- clean W(110) compared with amorphous SiO2 with an OH density of 4.1 nm⁻², initial uptake of tetraisopropoxohafnium after the inhibitor acetylacetone (enol) (100 Pa; a full layer wherever it stays), precursor at 10 Pa: transition-state theory on rev-vdW-DF2//r2SCAN+rVV10 (no better than guessing on published processes) (remark: this method missed its lab check on sticking probabilities; first steps on ideal surfaces, not a film's selectivity; one patch of a glass that a learned potential made; the slab has a lower form; this approach missed its lab check on selectivity; uptake on W(110) may be too high) log10 of the uptake selectivity for W(110) over SiO2 (ratio of rates) at 150 °C -26.9, log10 of the uptake selectivity for W(110) over SiO2 (ratio of rates) at 250 °C -23.8, log10 of the uptake selectivity for W(110) over SiO2 (ratio of rates) at 350 °C -21.4